Simulation summary

formula	space group	case	method	density of states within about 0.4 eV of the Fermi energy [states/eV per atom]
tetragonal Mo₆PtNi	P4/mmm	neutral Mo-on-Pt antisite (MoPt), supercell of 32 atoms	vdW-DF3-opt1	0.938